We ran r²SCAN with HSE06 band edges on N substituting for O in BBaO₄Sb (space group Pnma) (on the 8d position, fractional coordinates 0.21, 0.51, 0.39) and found that its number of unpaired electrons in the +1 charge state is 0.00, its number of unpaired electrons in the 0 charge state is 1 and its number of unpaired electrons in the -1 charge state is 0.00.
We ran r²SCAN with HSE06 band edges on N substituting for O in La₂O₇Si₂ (space group P1) (Wyckoff position 1a (0.56, 0.63, 0.11)) and found that its number of unpaired electrons in the +3 charge state is 0.00, its number of unpaired electrons in the +2 charge state is 1, its number of unpaired electrons in the +1 charge state is 0.00, its number of unpaired electrons in the 0 charge state is 1 and its number of unpaired electrons in the -1 charge state is 0.00.
When a H interstitial in BiCsF₆ (space group R3̄) is calculated with r²SCAN with HSE06 band edges, the number of unpaired electrons in the +1 charge state is 0.00 and the number of unpaired electrons in the 0 charge state is 1.
We ran r²SCAN with HSE06 band edges on Ta on Hf's site in rutile HfO2 (space group P42/mnm) and found that its number of unpaired electrons in the +1 charge state is 0.00, its number of unpaired electrons in the 0 charge state is 1, its number of unpaired electrons in the -1 charge state is 2, its number of unpaired electrons in the -2 charge state is 1 and its number of unpaired electrons in the -3 charge state is 0.00.
When Mg substituting for In in In₂Li₂Se₆Si (space group Cc) (Wyckoff position 4a (0.02, 0.4, 0.31)) is calculated with r²SCAN+rVV10 with HSE06 band edges, the number of unpaired electrons in the +1 charge state is 0.00, the number of unpaired electrons in the 0 charge state is 1 and the number of unpaired electrons in the -1 charge state is 0.00.
When a Cd monovacancy in B₂Cd₂O₅ (space group P1̄) (site multiplicity 2, Wyckoff letter i, coordinates 0.23, 0.35, 0.09) is calculated with r²SCAN with HSE06 band edges (remark: further charges may be stable), the number of unpaired electrons in the +2 charge state is 0.00, the number of unpaired electrons in the 0 charge state is 0.00, the number of unpaired electrons in the -1 charge state is 1 and the number of unpaired electrons in the -2 charge state is 0.00.
When an O monovacancy in Ba₂Na₂O₂S₄U (space group P1̄) is calculated with r²SCAN with HSE06 band edges (remark: further charges may be stable), the number of unpaired electrons in the +2 charge state is 0.00, the number of unpaired electrons in the +1 charge state is 1 and the number of unpaired electrons in the 0 charge state is 2.
We ran r²SCAN with HSE06 band edges on Sn on the Cd site in Cd₂GeP₄Sn (space group I4̄) (Wyckoff position 2a (0, 0, 0)) (remark: further charges may be stable) and found that its number of unpaired electrons in the +2 charge state is 0.00 and its number of unpaired electrons in the +1 charge state is 1.